With LAK, we obtain for Sr3HfTi2O9 (space group P4/mmm) (+1% biaxial strain in the (100) plane) a computed smallest direct gap of 2.720 eV.